First-principles data

## the gas-phase reaction Zr(N(CH3)2)3Cp → Zr(N(CH3)2)2Cp + N(CH3)2
optB88-vdW//PBE0-D3(BJ) results
remark: not checked against measurements
ΔrH(298 K): 344.0 kJ/mol

## [Fe(C2H3N3)(H2O)5]^3+ + C2H3N3 <=> [Fe(C2H3N3)2(H2O)4]^3+ + H2O (aqueous), ligand, in any protonation state: 1,2,4-triazole
ωB97M-V/SMD//B3LYP-D4 with no outer waters results
remark: this method missed its lab check; the method's mean absolute error on like measurements is 8.1 log units
base-10 logarithm of the binding constant K at 25 °C: 1.1
standard reaction free energy ΔG° at 25 °C: -6.1 kJ/mol

## AlN, point defect As_N, charge +2, spin 1, about Cs symmetry, nucleus: N with 4 Al at 1.85 to 1.90 Å, 3.02 Å from the atom with the most spin
r²SCAN on HSE06 geometries results
¹⁴N quadrupole coupling constant e²qQ/h: 0.26 MHz
∫(ρ↑ − ρ↓) dV over the atom's Voronoi cell: 0.078 electrons

## interstitial oxygen at the asymmetric 35.4° Σ27 grain boundary (1 -4 1)/(-11 -4 5) in face-centred cubic copper, site ranked 48 of 91 by stability with a machine-learned interatomic potential (1 = most stable), 1.23 solute atoms/nm²
r2SCAN results
nearest-neighbor O-Cu distance (shortest): 1.98 angstrom
QTAIM (Bader) atomic charge of the O solute: -1.10 e
volume of the Voronoi polyhedron around the O solute: 9.5 Å^3

## Hf6CoBi2 (P-62m), r2SCAN structure
r2SCAN results
ρ₀λ product along a (constant mean free path approximation): 65.4 ×10⁻¹⁶ Ω m²
ρλ along the c axis at constant λ: 7.52 ×10⁻¹⁶ Ω m²
ρλ product (constant mean free path, from the direction-averaged conductivity): 18.3 ×10⁻¹⁶ Ω m²

## Si(111), with one H on each top Si atom, O atom (in ClMoO2; bonded to Mo; one of 2 alike) of the adsorbed product of the step Si-H* + MoO2Cl2 → Si-MoO2Cl* + HCl, coverage 0.87 per nm²
PBEsol ΔSCF on r²SCAN+rVV10 geometries results
remark: its lab check passed, but had no case like this; the product may have lower forms; less sure, as electrons probably drifted into a level that the hole pulls down
O 1s BE (vs. E_vac of the adsorbate-free surface, one-point calibration to experiment): 535.42 eV

## a-In–Ga–Zn–O with cation ratio In:Ga:Zn = 4:1:1, In atom (neighbours O at 2.11, 2.13, 2.15, 2.22 and 2.27 Å; H at 1.82 Å; nearest metal Zn at 3.17 Å; 1.82 Å from the defect) at interstitial H (charge -1; as H on metal; nearest metals In at 1.8 Å, In at 2.1 Å, Zn at 2.2 Å, Zn at 2.8 Å and Ga at 3.0 Å)
LAK ΔSCF on r²SCAN geometries results
remark: not checked against measurements; a learned potential made the glass; the structure isn't a minimum in HSE06; usually not the lowest form at this charge; without the cell's charged background, about 0.2 eV higher per unit of positive charge
In 3d BE shift vs. mean In BE of the defect-free film: -0.42 eV

## Mg(CF3)⁺ + Cl + 2e⁻ channel in electron ionization of gaseous Mg(CF3)Cl
CCSD(T)//ωB97X-D3(BJ) results
remark: not checked against measurements
0 K thermochemical limit for the reaction: 12.30 eV

## a-InGaZnO4 (low density, 4.75 g/cc), Zn atom (bonded to 4 O; 3.34 Å from the defect) at an O vacancy (charge +2; the missing O was bonded to 1 In, 1 Ga and 1 Zn; nearest metals Zn at 2.0 Å, In at 2.3 Å, Ga at 2.9 Å, Zn at 3.2 Å and Ga at 3.3 Å)
r2SCAN results
remark: such values missed their lab check; a learned potential made the glass
⁶⁷Zn quadrupolar coupling constant C_Q: 23.5 MHz
quadrupole asymmetry parameter η: 0.64

## RbHg2 (Imma), r2SCAN structure, axes a < b < c
PBEsol results
Fermi velocity averaged over the Fermi surface: 6.15 ×10⁵ m/s

## Si3Ge (P-4m2) with Al on 3.12% of the Ge sites (3.8×10²⁰ cm⁻³), ordered alloy, periodic array of neutral dopants, at the undoped r2SCAN lattice, no spin-orbit coupling
LAK on r²SCAN geometries results
remark: the same calculation in HSE06 missed its lab check
optical (conductivity) effective mass of holes in the c direction (undoped host, RBA, same carrier density): 0.338 m₀
hole optical effective mass perpendicular to c from the rigid bands of the pristine host at equal carrier density: 0.341 m₀

## a shorted capacitor of polar (Pca21) Hf0.5Zr0.5O2 (111) between Ru(0001) electrodes, 6 cation planes thick, ordered alloy, hcp Ru strained to fit the film, abrupt single-domain model, polarization counted from cubic fluorite, polarized from bottom to top, with one O vacancy just under cation plane 3 from the bottom (by its place in the cubic fluorite), on a site that is threefold in the bulk, one per 45 Å², neutral cell, planes counted from the interface that the polarization points away from
r²SCAN+rVV10 results
remark: not checked against measurements
average Bader charge of the cations in cation plane 1: 2.51 e
average Bader charge of the cations in cation plane 2: 2.65 e
average Bader charge of the cations in cation plane 3: 2.65 e
average Bader charge of the cations in cation plane 4: 2.66 e
average Bader charge of the cations in cation plane 5: 2.67 e
average Bader charge of the cations in cation plane 6: 2.48 e

## bilayer PtS2 in antiparallel alignment as it slides from the AbC AcB to the AbC BaC configuration, εxx = εyy = +2%, atomic planes listed from the bottom, A/B/C for anions and a/b/c for cations
rev-vdW-DF2 results
remark: not checked against measurements; sensitive to the choice of valence shells
shear DW energy (FK model): 0.968 eV/nm
tensile domain-wall energy per unit length in the FK model: 1.554 eV/nm
width of a tensile stacking boundary according to the Frenkel-Kontorova model: 4.79 nm

## (0001)-oriented β-Si3N4 with 6.0 NH2 and 6.0 NH surface species per nm², band of the antisymmetric N-H stretch of NH2 bonded to Si (one mode per cell) at the reacting site after the step N-H* + MoF6 → N-MoF5* + HF, cell area 1.5 nm²
PBEsol results
remark: not checked against measurements; the product may have lower forms; rough, from few k-points
infrared intensity per cell, sum of the two in-plane polarizations: 63 km/mol

## amorphous Al2O3 with 7.2 OH groups/nm², C atom (bonded to 4 C) of intact adsorbed tBuCOOH, adsorbed at a surface density of 0.90 × 10¹⁴ per cm²
r²SCAN on r²SCAN+rVV10 geometries results
remark: one small patch, and a learned potential made the glass; the surface is metastable, as it has a lower form
ground-state Bader charge of C: 0.09 e
net Bader charge of the core-ionized carbon atom, core-hole charge included: -1.00 e
adsorbate's uptake of Bader electrons in response to core ionisation (overstates the charge transfer): 0.08

## Al3Zr (I4/mmm, no. 139), point defect C_i, D0_23 structure
PBEsol results
remark: not checked against measurements
E_f − E_f,min for C sites, Al-rich limit bounded by zero native defect formation energy: 0.00 eV
E_f − E_f,min for C sites, Zr-rich limit bounded by zero native defect formation energy: 0.00 eV
relative formation energy of C (most stable site = 0) at chemical potentials midway between the two limits: 0.00 eV

## the gas-phase dissociative electron attachment e⁻ + WCl2(NH2) → WCl2⁻ + NH2
ωB97M-V//ωB97X-D3(BJ) results
remark: not checked against measurements; a ground state's spin is unsure
0 K thermochemical limit for the reaction: 2.14 eV

## unsupported 6-cation-layer (100) slab cleaved from ferroelectric o-Hf0.5Zr0.5O2 (Pca21), polar axis c, Hf and Zr in alternate planes, 1×2 cell, bare, doped with 2 Gd for Hf and 1 O vacancy per 51 Å² cell, dopants in the second cation layer at the face with the lower vacuum level before doping
r²SCAN on r²SCAN+rVV10 geometries results
remark: not checked against measurements; the doped film is only metastable
doping reaction energy (reactant: bixbyite Gd2O3, by-product: monoclinic HfO2): 0.602 eV per Gd
change in vacuum level difference upon doping (initially higher-E_vac face minus initially lower-E_vac face): 0.39 eV

## the gas-phase dissociative electron attachment e⁻ + GaH2F → GaHF + H⁻
r²SCAN-D4//ωB97X-D3(BJ) results
remark: not checked against measurements
0 K thermochemical limit for the reaction: 2.53 eV

## the aqueous cleavage of the B-O bond of BF2-OSi(OH)3 (a cluster model of borosilicate glass) by F⁻, 3 further explicit waters, etchant at 1 mol/L, associative path
ωB97M-V/SMD//B3LYP-D4 results
remark: this method missed its lab check
E_elec(RC) rel. to isolated reactants: -56.3 kJ/mol
electronic energy of adduct IM1 with respect to the separated reactants: -133.3 kJ/mol
Eel(TS2, H transfer) − Eel(separated reactants): -57.6 kJ/mol
electronic energy of the adduct intermediate IM2 with respect to the separated reactants: -79.1 kJ/mol
electronic energy of the third transition state relative to the separated reactants (B-F forms and B-O breaks): -2.9 kJ/mol
E_elec(PC) rel. to isolated reactants: -150.6 kJ/mol

## the gas-phase dissociative electron attachment e⁻ + TaCl3I → TaCl2I⁻ + Cl
PBE0-D3(BJ)//ωB97X-D3(BJ) results
remark: not checked against measurements
0 K thermochemical limit for the reaction: 2.82 eV

## ZnO, V_O-Na_Zn pair, most stable geometry for each charge state
r2SCAN results
remark: not checked against measurements
ΔV_rel (q = -1, EF = EV): -4.9 Å^3
relaxation volume ΔV_rel of the -1 charge state, Fermi energy at the conduction band edge: -6.6 Å^3
strain derivative of the defect formation energy, dE_f/dε, for biaxial tension in the (001) plane, q = -1, EF at the VBM: 31 meV/%
lowest slope of formation energy vs. tensile strain among defect orientations, uniaxial stress along [100], charge -1, Fermi level at the valence band maximum: -3 meV/%
upper limit over orientations of the formation energy vs. tensile strain slope, uniaxial stress along [100], charge -1, Fermi energy at the valence band edge: 32 meV/%

## free-standing (101) slab of tetragonal (P42/nmc) Hf0.5Zr0.5O2 with 5 cation layers, Miller indices referred to a 3.6 × 3.6 × 5.2 Å cell, alternating Hf and Zr planes, under +3% biaxial strain, clean surfaces
r²SCAN on r²SCAN+rVV10 geometries results
remark: not checked against measurements
E_bulk(parent crystal, same strain) − E_bulk(monoclinic P21/c, unstrained): 144.5 meV per cation

## wurtzite GaN, (0001) film at +2% biaxial strain
LDA results
remark: not checked against measurements
cell parameter a: 3.216 angstrom
unit-cell edge c: 5.091 angstrom